Task: estimate the r²SCAN result for Ba2Lu2Se5 (barium lutetium selenide) (space group #46).
Answer: E_form -2.17 eV atom⁻¹